Computed values

formula & symmetry & method & mean atomic volume of the structure optimised with a machine-learned potential and not with DFT [Å^3/atom] & ΔE$_f$ with both energy and relaxation from an ML potential instead of DFT [eV/atom] & ML-potential decomposition energy (negative if stable, structure relaxed by the potential and not by DFT) [meV per atom] \\
\hline
W$_2$IrN & P$\bar{6}$m2 & a learned potential, on a structure that the potential relaxed and DFT didn't & 12.44 & -0.295 & 31 \\
PtAlO$_2$ & R$\bar{3}$m & a learned potential, on a structure that the potential relaxed and DFT didn't & 10.19 & -2.285 & 9 \\
MoRh & P$\bar{6}$m2 & a learned potential, on a structure that the potential relaxed and DFT didn't & 14.40 & -0.086 & 109 \\
CdIn$_2$As$_2$Se$_2$S$_2$ & R$\bar{3}$m & a learned potential, on a structure that the potential relaxed and DFT didn't & 24.91 & -0.509 & 83 \\